## chalcopyrite CuGaTe2
GGA-PBEsol results
bulk modulus B_0: 56 GPa
experiment: bulk modulus 44 GPa (chalcopyrite)